DFT results

With DFT-PBEsol, we obtain for a (100) film of Mg4ZnO5 (about 9 Å thick ({211} on the underlying cubic axes)) an a-axis lattice constant of 2.989 Å, a b-axis lattice constant of 7.312 Å, a mean nearest-neighbour (NN) spacing of 1.965 Å and a thickness between the outermost atoms of 7.699 Å.